At the ωB97M-V/SMD//B3LYP-D4 level, the aqueous cleavage of the Al-N bond of [Al(OH)3-NH2]⁻ (a cluster model of AlN in an alkali) by H3PO4 (3 further explicit waters, etchant at 1 mol/L, a path on which the metal first binds the new group) (remark: this method missed its lab check; the change with temperature is unreliable; the metal has fewer neighbors than in many solids, so may react far more easily than its film; the metal may hold too few waters; ωB97M-V's barriers on metals are below measured ones) shows a largest free energy barrier at 80 °C measured from the reactants or any preceding minimum of 20.8 kJ mol⁻¹, a per-bond log10 TST rate (rate in s⁻¹) for 1 M etchant at T = 80 °C of 9.8, a largest free energy barrier at 160 °C measured from the reactants or any preceding minimum of 19.2 kJ mol⁻¹ and a per-bond log10 TST rate (rate in s⁻¹) for 1 M etchant at T = 160 °C of 10.6.

At the ωB97M-V/SMD//B3LYP-D4 level, the breaking of the Ge-Si bond in a cluster model of SiGe, GeH₃-SiH₃, on reaction with HF₂⁻ in the aqueous phase (3 extra explicit H2O, [etchant] = 1 M, direct route, no adduct) (remark: this method missed its lab check; the change with temperature is unreliable; ωB97M-V's barriers for Ge and SiGe are far above those from measured etch rates) shows a largest free energy barrier at 80 °C measured from the reactants or any preceding minimum of 169.9 kJ mol⁻¹ and a per-bond log10 TST rate (rate in s⁻¹) for 1 M etchant at T = 80 °C of -12.3.

According to ωB97M-V/SMD//B3LYP-D4, the aqueous reaction of OH⁻ with [Ga(OH)₃-OSi(OH)₃]⁻ (a cluster representing a silicate of Ga) that breaks the Ga–O bond (3 extra explicit H2O, [etchant] = 1 M, hydrolysis pathway) (remark: this method missed its lab check; the change with temperature is unreliable; continuum solvation is poor at so high a charge; the metal has fewer neighbors than in many solids, so may react far more easily than its film; the metal may hold too few waters; ωB97M-V's barriers on metals are below measured ones; forms with a further bridge, which can be much lower, were left out) has a largest free energy barrier at 80 °C measured from the reactants or any preceding minimum of 43.3 kJ mol⁻¹ and a per-bond log10 TST rate (rate in s⁻¹) for 1 M etchant at T = 80 °C of 6.5.

According to ωB97M-V/SMD//B3LYP-D4, the oxidation of the Si–H bond in the SiGe cluster model Si(GeH₃)F₂–H by H₂O₂ in aqueous solution (microsolvated by 3 additional H2O, c(etchant) = 1 mol/L, oxidation in multiple steps) (remark: this method missed its lab check; the change with temperature is unreliable; probably too high, as this functional overestimates saddles with a long O-O bond) has a largest free energy barrier at 80 °C measured from the reactants or any preceding minimum of 106.3 kJ mol⁻¹ and a per-bond log10 TST rate (rate in s⁻¹) for 1 M etchant at T = 80 °C of -2.8.

According to ωB97M-V/SMD//B3LYP-D4, the Hf-O cleavage reaction in the wet etch of Hf silicate by aqueous HF₂⁻ (model cluster HfF₃-OSi(OH)₃) (3 extra explicit H2O, [etchant] = 1 M, incoming ligand coordinates to the metal first) (remark: this method missed its lab check; the change with temperature is unreliable; the metal has fewer neighbors than in many solids, so may react far more easily than its film; the metal may hold too few waters; ωB97M-V's barriers on metals are below measured ones; forms with a further bridge, which can be much lower, were left out) has a largest free energy barrier at 80 °C measured from the reactants or any preceding minimum of 40.1 kJ mol⁻¹ and a per-bond log10 TST rate (rate in s⁻¹) for 1 M etchant at T = 80 °C of 6.9.

At the ωB97M-V/SMD//B3LYP-D4 level, the aqueous oxidation of the Si-H bond of Si(OSiH3)3-H (a cluster model of silicon's native oxide) by HOCl (microsolvated by 3 additional H2O, c(etchant) = 1 mol/L, oxidation in multiple steps) (remark: this method missed its lab check; the change with temperature is unreliable) shows a largest free energy barrier at 80 °C measured from the reactants or any preceding minimum of 135.8 kJ mol⁻¹ and a per-bond log10 TST rate (rate in s⁻¹) for 1 M etchant at T = 80 °C of -7.2.

According to ωB97M-V/SMD//B3LYP-D4, the aqueous cleavage of the Ge-O bond of Ge(OH)2F-OSiH3 (a cluster model of SiGe's oxide) by H2O2 (keeping its O-O bond) (with 3 extra explicit water molecules and 1 M etchant, via an associative route) (remark: this method missed its lab check; the change with temperature is unreliable) has a largest free energy barrier at 80 °C measured from the reactants or any preceding minimum of 63.1 kJ mol⁻¹ and a per-bond log10 TST rate (rate in s⁻¹) for 1 M etchant at T = 80 °C of 3.5.

At the ωB97M-V/SMD//B3LYP-D4 level, the aqueous cleavage of the Si-O bond of Si(CH3)2(CH2OC(O)(C(CH3)(=CH2)))-OCH3 by OH⁻ (with 3 extra explicit water molecules and 1 M etchant, via an associative route) (remark: this method missed its lab check; the change with temperature is unreliable) shows a largest free energy barrier at 80 °C measured from the reactants or any preceding minimum of 62.7 kJ mol⁻¹ and a per-bond log10 TST rate (rate in s⁻¹) for 1 M etchant at T = 80 °C of 3.6.

According to ωB97M-V/SMD//B3LYP-D4, F⁻-induced Si–N bond scission in Si(OH)F₂-NHSiH₃ (a cluster representing silicon nitride) in water (with 3 extra explicit water molecules and 1 M etchant, via an associative route) (remark: this method missed its lab check; the change with temperature is unreliable; ωB97M-V's Si-N barriers are far below those from measured etch rates) has an effective activation Gibbs energy at 80 °C (maximum rise above the lowest preceding minimum, reactants and off-path minima included) of 61.2 kJ mol⁻¹ and a per-bond log10 TST rate (rate in s⁻¹) for 1 M etchant at T = 80 °C of 3.8.

According to ωB97M-V/SMD//B3LYP-D4, the Si-O bond-breaking step in the wet etch of Si(CH₃)(OH)₂-OSiH₃ (low-k organosilicate glass cluster model) by aqueous HF with H₃PO₄ (associative mechanism, 3 additional explicit waters, preformed etchant complex at 1 mol/L) (remark: this method missed its lab check; the change with temperature is unreliable) has a largest free energy barrier at 80 °C measured from the reactants or any preceding minimum of 83.2 kJ mol⁻¹, a log10 k (Eyring, per bond, k in s⁻¹, 80 °C, 1 M preassociated etchant) of 0.6, a largest free energy barrier at 160 °C measured from the reactants or any preceding minimum of 101.4 kJ mol⁻¹ and a log10 k (Eyring, per bond, k in s⁻¹, 160 °C, 1 M preassociated etchant) of 0.7.

According to ωB97M-V/SMD//B3LYP-D4, the oxidation of the Ge–Si linkage in the SiGe model compound GeH(SiH₃)(OH)–SiH₃ with AcOOH in H2O (microsolvated by 3 additional H2O, c(etchant) = 1 mol/L, oxidation in multiple steps) (remark: this method missed its lab check; the change with temperature is unreliable; ωB97M-V's barriers for Ge and SiGe are far above those from measured etch rates) has a largest free energy barrier at 80 °C measured from the reactants or any preceding minimum of 87.6 kJ mol⁻¹ and a per-bond log10 TST rate (rate in s⁻¹) for 1 M etchant at T = 80 °C of -0.1.

At the ωB97M-V/SMD//B3LYP-D4 level, Si-O bond cleavage in Si(OH)₂F-OH by H₃PO₄ in aqueous solution (with 3 extra explicit water molecules and 1 M etchant, via an associative route) (remark: this method missed its lab check; the change with temperature is unreliable) shows a largest free energy barrier at 80 °C measured from the reactants or any preceding minimum of 53.0 kJ mol⁻¹, a per-bond log10 TST rate (rate in s⁻¹) for 1 M etchant at T = 80 °C of 5.0, a largest free energy barrier at 160 °C measured from the reactants or any preceding minimum of 69.6 kJ mol⁻¹ and a per-bond log10 TST rate (rate in s⁻¹) for 1 M etchant at T = 160 °C of 4.6.

At the ωB97M-V/SMD//B3LYP-D4 level, the aqueous cleavage of the Si-O bond of Si(CH3)3-OSiH3 (a cluster model of a low-k organosilicate) by water (helped by F⁻) (3 further explicit waters, etchant at 1 mol/L, direct path with no adduct) (remark: this method missed its lab check; the change with temperature is unreliable) shows a largest free energy barrier at 80 °C measured from the reactants or any preceding minimum of 125.2 kJ mol⁻¹ and a per-bond log10 TST rate (rate in s⁻¹) for 1 M etchant at T = 80 °C of -5.7.

According to ωB97M-V/SMD//B3LYP-D4, the wet-etch step in which H₃PO₄ in water breaks the Si-N bond of the SiCN cluster model Si(OH)₃-N(CH₃)₂ (with 3 extra explicit water molecules and 1 M etchant, via an associative route) (remark: this method missed its lab check; the change with temperature is unreliable; ωB97M-V's Si-N barriers are far below those from measured etch rates) has a largest free energy barrier at 80 °C measured from the reactants or any preceding minimum of 29.5 kJ mol⁻¹, a per-bond log10 TST rate (rate in s⁻¹) for 1 M etchant at T = 80 °C of 8.5, a largest free energy barrier at 160 °C measured from the reactants or any preceding minimum of 29.5 kJ mol⁻¹ and a per-bond log10 TST rate (rate in s⁻¹) for 1 M etchant at T = 160 °C of 9.4.

At the ωB97M-V/SMD//B3LYP-D4 level, the aqueous cleavage of the Si-Cl bond of Si(SiH3)3-Cl (a cluster model of silicon after a halogen's etch) by water (helped by F⁻) (3 extra explicit H2O, [etchant] = 1 M, direct route, no adduct) (remark: this method missed its lab check; the change with temperature is unreliable; rough, as its top isn't a saddle) shows an effective activation Gibbs energy at 80 °C (maximum rise above the lowest preceding minimum, reactants and off-path minima included) of 63.3 kJ mol⁻¹ and a per-bond log10 TST rate (rate in s⁻¹) for 1 M etchant at T = 80 °C of 3.5.

According to ωB97M-V/SMD//B3LYP-D4, the aqueous cleavage of the Si-O bond of SiF3-OB(OH)3⁻ (a cluster model of borosilicate glass) by water (associative pathway in pure water, 3 extra explicit H2O) (remark: this method missed its lab check; the change with temperature is unreliable; rough, as its top isn't a saddle) has a largest free energy barrier at 80 °C measured from the reactants or any preceding minimum of 36.2 kJ mol⁻¹, a log10 of the Eyring rate constant per bond (s⁻¹) in pure water at 80 °C of 7.5, a largest free energy barrier at 160 °C measured from the reactants or any preceding minimum of 50.5 kJ mol⁻¹ and a log10 of the Eyring rate constant per bond (s⁻¹) in pure water at 160 °C of 6.9.

At the ωB97M-V/SMD//B3LYP-D4 level, the aqueous oxidation of the Si-Ge bond of Si(OSiH3)(GeH3)2-GeH3 (a cluster model of SiGe under its native oxide) by peracetic acid (3 further explicit waters, etchant at 1 mol/L, one-step oxidation) (remark: this method missed its lab check; the change with temperature is unreliable; ωB97M-V's barriers for Ge and SiGe are far above those from measured etch rates) shows a largest free energy barrier at 80 °C measured from the reactants or any preceding minimum of 109.9 kJ mol⁻¹ and a per-bond log10 TST rate (rate in s⁻¹) for 1 M etchant at T = 80 °C of -3.4.

At the ωB97M-V/SMD//B3LYP-D4 level, the aqueous cleavage of the Si-Si bond of SiH-Si at a corner of a ten-atom cage cut from silicon and capped with H, as on a (111) face (a cluster model of silicon) by HF2⁻ (3 further explicit waters, etchant at 1 mol/L, associative path) (remark: this method missed its lab check; the change with temperature is unreliable; a lower path may exist) shows a largest free energy barrier at 80 °C measured from the reactants or any preceding minimum of 121.5 kJ mol⁻¹ and a per-bond log10 TST rate (rate in s⁻¹) for 1 M etchant at T = 80 °C of -5.1.

According to ωB97M-V/SMD//B3LYP-D4, the wet-etch step in which aqueous HF₂⁻ cleaves the SiC or SiCO model cluster Si(OH)₃-CH₂SiH₃ at the Si-C bond (with 4 extra explicit water molecules and 1 M etchant, via an associative route) (remark: this method missed its lab check; the change with temperature is unreliable) has a largest free energy barrier at 80 °C measured from the reactants or any preceding minimum of 153.8 kJ mol⁻¹ and a per-bond log10 TST rate (rate in s⁻¹) for 1 M etchant at T = 80 °C of -9.9.

At the ωB97M-V/SMD//B3LYP-D4 level, Si–H cleavage of Si(OH)₃-H by F⁻ (in water) (with 3 extra explicit water molecules and 1 M etchant, via an associative route) (remark: this method missed its lab check; the change with temperature is unreliable) shows a largest free energy barrier at 80 °C measured from the reactants or any preceding minimum of 85.3 kJ mol⁻¹ and a per-bond log10 TST rate (rate in s⁻¹) for 1 M etchant at T = 80 °C of 0.3.

At the ωB97M-V/SMD//B3LYP-D4 level, Si–Si bond scission by HF₂⁻ in water for the silicon model cluster Si(OH)₃–SiH₃ (1 further explicit water, etchant at 1 mol/L, associative path) (remark: this method missed its lab check; the change with temperature is unreliable; with so few waters the separated reactants lie too high, so the etchant seems too reactive) shows a largest free energy barrier at 80 °C measured from the reactants or any preceding minimum of 57.0 kJ mol⁻¹ and a per-bond log10 TST rate (rate in s⁻¹) for 1 M etchant at T = 80 °C of 4.4.

At the ωB97M-V/SMD//B3LYP-D4 level, the aqueous cleavage of the Si-C bond of Si(OH)2-CH2 in the ring Si(OH)2CH2(SiH2CH2)2 (a cluster model of SiC or SiCO) by F⁻ (with 3 extra explicit water molecules and 1 M etchant, via an associative route) (remark: this method missed its lab check; the change with temperature is unreliable) shows a largest free energy barrier at 80 °C measured from the reactants or any preceding minimum of 156.5 kJ mol⁻¹ and a per-bond log10 TST rate (rate in s⁻¹) for 1 M etchant at T = 80 °C of -10.3.

According to ωB97M-V/SMD//B3LYP-D4, rupture of the silicon–carbon bond of the low-k organosilicate model compound SiF₃-CH₃ by the HF₂⁻ anion in an aqueous medium (with 6 extra explicit water molecules and 1 M etchant, via an associative route) (remark: this method missed its lab check; the change with temperature is unreliable) has a largest free energy barrier at 80 °C measured from the reactants or any preceding minimum of 122.6 kJ mol⁻¹ and a per-bond log10 TST rate (rate in s⁻¹) for 1 M etchant at T = 80 °C of -5.3.

At the ωB97M-V/SMD//B3LYP-D4 level, the aqueous cleavage of the Sn-O bond of Sn(OH)3-OZn(OH)(H2O)2 (a cluster model of an oxide of In, Ga, Zn or Sn, such as IGZO or ITO) by H2O2 (keeping its O-O bond) (3 further explicit waters, etchant at 1 mol/L, a path on which the metal first binds the new group) (remark: this method missed its lab check; the change with temperature is unreliable; another path, with a much lower barrier, may be taken instead; the metal has fewer neighbors than in many solids, so may react far more easily than its film; the metal may hold too few waters; ωB97M-V's barriers on metals are below measured ones; forms with a further bridge, which can be much lower, were left out) shows a largest free energy barrier at 80 °C measured from the reactants or any preceding minimum of 62.6 kJ mol⁻¹ and a per-bond log10 TST rate (rate in s⁻¹) for 1 M etchant at T = 80 °C of 3.6.